Simulation summary

At the PBEsol level, a neutral indium-on-potassium antisite (InK) (site 1 of 2) in Br5 In2 K3 (#139) (30 atoms/cell) shows a computed widest gap near the Fermi level of 1.491 eV and a computed gap between filled and empty levels of 1.491 eV.

According to vdW-DF-cx, ilmenite-type ZnTiO₃ has a computed widest gap near the Fermi level of 3.136 eV and a computed gap between filled and empty levels of 3.136 eV. Experimentally, it has a band gap of 3.1 eV.

According to r2SCAN, a neutral tungsten-site vacancy (VW) in Al1 Cr4 W1 (#216) (24 atoms/cell) has a density of states within about 0.4 eV of the Fermi level of 0.737 states/eV per atom.

At the r2SCAN level, cadmium on the aluminum site (CdAl) in V-phase Sc₂AlSi₂ (1 out of 6) shows a density of states within about 0.4 eV of the Fermi level of 0.333 states/eV per atom.

At the HSE06 level, a neutral magnesium-on-tin antisite (MgSn) in La9 Mg1 Sn2 (#123) (24 atoms per supercell, pure elements as reference) (remark: doubtful: it includes the strain energy of another functional's geometry) shows a formation energy of 1.94 eV.

At the MACE-MPA-0 (machine-learned potential) level, Co1 Fe2 Ga4 Hf2 Ir4 Ni3 (#42) shows a shear modulus (Hill average) of 62.42 GPa, a Young's modulus (Hill average) of 169.2 GPa, a highest zone-centre vibration of the computed cell of 226.7 cm⁻¹, an energy of mixing from HfFeIr2Co2Ga2 and HfFeIr2Ni2Ga2 in the P-4m2 structure of 1.949 meV/atom, a Poisson's ratio (Hill average) of 0.355 and a longitudinal speed of sound in a polycrystal of 4.644 km/s.

According to HSE06, bromine on the chlorine site (BrCl) (site 2 of 2) in As1 Cl5 Fr2 (#107) (1 out of 20) has a computed widest gap near the Fermi level of 4.161 eV and a computed gap between filled and empty levels of 4.161 eV.

At the r2SCAN level, the (010) surface of Y2FeNiGe4 (Amm2) (8.2 Å film) (remark: doubtful: the cells may differ in a second way, such as a distortion that only some of them made, so their differences needn't come from the stated change) shows a work function of 3.92 eV.

According to HSE06, Al4 Cu1 Ir2 (#166) has a density of states within about 0.4 eV of the Fermi level of 0.212 states/eV per atom.

At the HSE12 level, iridium on the platinum site (IrPt) (next to 2 Ga and 10 Pt) in Ga1 Pt8 (#139) (1 out of 24) shows a density of states within about 0.4 eV of the Fermi level of 0.633 states/eV per atom.

At the r2SCAN level, Al1 Hf2 Si2 (#71) shows a lattice constant a of 3.842 Å, a lattice constant b of 5.567 Å, a lattice constant c of 7.756 Å, a density of 8.812 g/cm³, a mean distance to the nearest neighbour of 2.554 Å and a shortest distance between two atoms of 2.372 Å.

At the PBEsol level, sodium on the niobium site (NaNb) in N5 Nb4 (#87) (25% Na doping) shows a density of states within about 0.4 eV of the Fermi level of 0.182 states/eV per atom.

At the r2SCAN+D3(BJ) level, titanium on the indium site (TiIn) in In2 O7 Si2 (#12) (1 out of 8) shows a substitution energy of -2.82 eV.

At the PET-MAD-S 1.6 (machine-learned potential) level, As1 In4 N1 P2 (#8) (remark: without LO-TO splitting) shows a highest zone-center phonon of 487 cm⁻¹.

According to rev-vdW-DF2, the (100) surface plane of Bi1 Pd4 Pt4 (#139) (film thickness 16.9 Å) has a work function of 4.97 eV.

According to PBEsol, tin on the bismuth site (SnBi) (site 1 of 3) in Bi5 La6 Sb1 (#12) (1 out of 15) has a substitution energy of 1.03 eV.